Calculated properties

[r2SCAN+U] Tl2Co4O7 [Imm2]: theoretical lowest direct bandgap = 1.32 eV
[r2SCAN+rVV10] VLiK₂P₂ [#72]: theoretical lowest direct bandgap = 0.39 eV